With r2SCAN+rVV10, we obtain for Bi1 S6 Sb3 (P21/m) a mean atomic volume of 25.0 Å^3/atom.
With r2SCAN meta-GGA, we obtain for cubic NaSbO3 (Fd-3m) a static k value of 10.0.
Calculations on Ge1 Ir2 Se5 (P2/m) with HSE06+SOC yield an intrinsic σ/τ along the most conductive axis at 900 K of 0.0055 ×10¹⁸ per Ω m s, a σ/τ (no doping, second principal direction, T = 900 K) of 0.0026 ×10¹⁸ per Ω m s and an undoped σ/τ along the least conducting axis at 900 K of 0.00079 ×10¹⁸ per Ω m s.
With r2SCAN+SOC, we obtain for hole transport in As1 Nb1 O5 (P4/n) a thermoelectric power at 900 K and a carrier density of 1e+18 cm⁻³ of 863 μV K⁻¹, a thermoelectric power at 900 K and a carrier density of 1e+19 cm⁻³ of 665 μV K⁻¹, a thermoelectric power at 900 K and a carrier density of 1e+20 cm⁻³ of 466 μV K⁻¹ and a thermoelectric power at 900 K and a carrier density of 1e+21 cm⁻³ of 268 μV K⁻¹.
With HSE06+SOC, we obtain for CaZnSi (P63/mmc) a 300 K conductivity-to-relaxation-time ratio (undoped) of 22 ×10¹⁸ per Ω m s, a 600 K conductivity-to-relaxation-time ratio (undoped) of 27 ×10¹⁸ per Ω m s and a 900 K conductivity-to-relaxation-time ratio (undoped) of 35 ×10¹⁸ per Ω m s.
With r2SCAN+rVV10, we obtain for F3 O1 V1 (Pc) a heat capacity per unit mass at constant volume and 298 K of 0.757 J/(g K).
Calculations on NaErS2 (R-3m) (at 300 K) with r2SCAN meta-GGA yield a third-order anharmonic force in classically sampled thermal configurations as a percent of the harmonic force of 20, a Γ_4ph as a percentage of Γ_total for heat-carrying phonons of 9 and a percentage contribution of tunneling to thermal conductivity of 2.
With r2SCAN meta-GGA, we obtain for rhombohedral NaAsF6 (R-3) an upper limit of the phonon spectrum of 745 cm⁻¹, a highest long-wavelength LO phonon frequency ωLO of 745 cm⁻¹, a first moment of the normalized phonon density of states of 328 cm⁻¹, an equivalent Debye temperature for the first phonon frequency moment of 629 K, a widest gap in the phonon density of states of 154 cm⁻¹ and a zero-point energy of 61.0 meV atom⁻¹.
Calculations on Cs1 S2 Tb1 (R-3m) with r2SCAN+rVV10 yield a phonon contribution to the Helmholtz free energy (T = 50 K) of 27 meV atom⁻¹, a phonon contribution to the Helmholtz free energy (T = 100 K) of 22 meV atom⁻¹, a phonon contribution to the Helmholtz free energy (T = 200 K) of -1 meV atom⁻¹, a phonon contribution to the Helmholtz free energy (T = 298 K) of -35 meV atom⁻¹, a phonon contribution to the Helmholtz free energy (T = 600 K) of -182 meV atom⁻¹ and a phonon contribution to the Helmholtz free energy (T = 1000 K) of -436 meV atom⁻¹.
Calculations on S2 Tb1 (P21/c) with r2SCAN meta-GGA yield an rms displacement u_rms of Tb along [100] at T = 298 K of 0.083 Å, a √⟨u_b²⟩ of Tb at 298 K of 0.079 Å, an rms displacement of Tb along c at 298 K of 0.081 Å, an rms displacement u_rms of S along [100] at T = 298 K of 0.082 Å, a √⟨u_b²⟩ of S at 298 K of 0.088 Å and an rms displacement of S along c at 298 K of 0.084 Å.
Calculations on Ir3 Zr5 (P63/mcm) with r2SCAN meta-GGA yield a phonon energy at 50% accumulation of the 77 K electrical resistivity of 11 meV.
With r2SCAN meta-GGA, we obtain for Al1 O6 Sc3 (Cmc21) a frequency of the most intense Raman mode of 373 cm⁻¹, a percent of the area under the Raman spectrum due to the strongest band of 10, an absolute Raman scattering efficiency of the strongest line of 33 ×10⁻⁹ per cm per sr, a differential Raman cross section per unit volume summed over all lines of 330 ×10⁻⁹ per cm per sr and a mean ε∞ of 4.18.